Computed values

crystal & case & theory & remark & result \\
\hline
reaction MoO2(acac)2* → MoO2(CH3C(O)CC(CH3)O)(acac)* + H* on Mo(110) precovered with 9.1 H per nm² & 1.75 nm² cell, acac: acetylacetonate & RPBE//rev-vdW-DF2 & - & activation barrier from the adsorbed reactant 0.68 eV; energy of the transition state relative to the gas-phase reactant -1.54 eV; energy of the transition state less that on the clean surface, both relative to the gas 0.50 eV \\
the reaction CH3CCHC* → CH2CCHC* + H* on Ru(10-11) & - & optB88-vdW//rev-vdW-DF2 & the same calculation in rev-vdW-DF2 missed its lab check & activation barrier from the adsorbed reactant 0.49 eV \\
Al(CH3)Cl2(ads) → Al(CH3)Cl(ads) + Cl(ads) on the Rh(211) surface & - & rev-vdW-DF2 & this method missed its lab check & activation barrier from the adsorbed reactant 0.04 eV; energy of the transition state relative to the gas-phase reactant -2.74 eV \\
splitting of CH2CCC* into CH2C* + C2* on the mixed nickel/silicon-terminated NiSi(111) surface & - & optB88-vdW//rev-vdW-DF2 & the same calculation in rev-vdW-DF2 missed its lab check; the surface itself rearranges; the barrier may be far too high, as the path may not begin at the reactant's lowest pose & activation barrier from the adsorbed reactant 1.97 eV \\
scission of surface-bound CCO into surface-bound CO and a carbon adatom on Ir(211) & - & r2SCAN+rVV10//rev-vdW-DF2 & the same calculation in rev-vdW-DF2 missed its lab check & activation barrier from the adsorbed reactant 0.32 eV \\
BH* + * → B* + H* on Ni(111), with * a surface site & - & RPBE//rev-vdW-DF2 & - & activation barrier from the adsorbed reactant 0.93 eV \\
the reaction HCOOH* → COOH* + H* on Cu(111) & - & RPBE//rev-vdW-DF2 & the reactant is unbound in this method, so this means little & activation barrier from the adsorbed reactant 1.36 eV \\
reaction iPr-dad* → 2 CH3CH(CH3)NCH* on Al/Co-terminated CoAl(110) & iPr-dad: 1,4-diisopropyl-1,4-diazabutadiene & optB88-vdW//rev-vdW-DF2 & the same calculation in rev-vdW-DF2 missed its lab check & activation barrier from the adsorbed reactant 0.36 eV; energy of the transition state relative to the gas-phase reactant -2.83 eV \\
reaction Ti(Cp)* → Ti(cyclo[CCHCHCHCH])* + H* on Si-terminated C54-TiSi2(111) & - & r2SCAN+rVV10//rev-vdW-DF2 & the same calculation in rev-vdW-DF2 missed its lab check; the barrier may be too low, as DFT didn't follow the whole path & activation barrier from the adsorbed reactant 1.97 eV \\
the reaction CuI* → Cu* + I* on Al-terminated θ-CuAl2(001) & - & RPBE//rev-vdW-DF2 & the saddle has no imaginary mode on a rigid slab; the surface itself rearranges & activation barrier from the adsorbed reactant 0.42 eV; energy of the transition state relative to the gas-phase reactant -2.13 eV \\
reaction Ru(acac)* → Ru(CH3C(O)CC(CH3)O)* + H* on Ru/Si-terminated CsCl-type RuSi(110) & acac: acetylacetonate & r2SCAN+rVV10//rev-vdW-DF2 & the same calculation in rev-vdW-DF2 missed its lab check; the barrier may be too low, as DFT didn't follow the whole path & activation barrier from the adsorbed reactant 1.11 eV \\
the reaction CH2CHCHC* → CHCHCHC* + H* on W(110) & - & optB88-vdW//rev-vdW-DF2 & the same calculation in rev-vdW-DF2 missed its lab check & activation barrier from the adsorbed reactant 0.28 eV \\
CH3C(CH3)N(a) → CH3C(CH2)N(a) + H(a) on the Si-terminated (111) face of NiSi2 & - & optB88-vdW//rev-vdW-DF2 & the same calculation in rev-vdW-DF2 missed its lab check & activation barrier from the adsorbed reactant 1.14 eV \\